crystal; system; functional; remark; result
Si(100)-(2×1) with H-Si-Si-H surface dimers; reaction Si-H* + ZrCl4 → Si-ZrCl3* + HCl (ligand exchange on a hydrogen-ended surface), surface cell area 1.18 nm²; transition-state theory on HSE06-D3(BJ)//r2SCAN+rVV10; "not checked against measurements; the products lie above the transition state"; "log10 of the number of barrier crossings per second per free site from the gas at 1 Torr, 100 °C -10.2; log10 of the number of barrier crossings per second per free site from the gas at 1 Torr, 200 °C -7.6; log10 of the number of barrier crossings per second per free site from the gas at 1 Torr, 300 °C -5.9; log10 of the number of barrier crossings per second per free site from the gas at 1 Torr, 400 °C -4.7; log₁₀ of the first-order rate constant for reaction from the adsorbed state, in s⁻¹, at 100 °C -7.6; log₁₀ of the first-order rate constant for reaction from the adsorbed state, in s⁻¹, at 200 °C -3.2"
hydroxylated low-quartz SiO2(0001) with 9.7 geminal Si-OH per nm²; etch step (*O)2Si(OH)2 + HBr(g) → (*O)2SiBr(OH) + H2O(g) (HBr replacing OH), surface unit cell of 1.44 nm²; transition-state theory on ωB97M-V//r2SCAN+rVV10; r2SCAN+rVV10 missed its lab check on barriers; "common logarithm of the reaction frequency per free site in s⁻¹ at 25 °C, gas supplied at 1 Torr -13.3; common logarithm of the reaction frequency per free site in s⁻¹ at 250 °C, gas supplied at 1 Torr -6.7; common logarithm of the reaction frequency per free site in s⁻¹ at 600 °C, gas supplied at 1 Torr -3.1; log10 of the first-order rate constant in s⁻¹ for reaction of the adsorbed reactant at 25 °C -7.4; log10 of the first-order rate constant in s⁻¹ for reaction of the adsorbed reactant at 250 °C 0.7"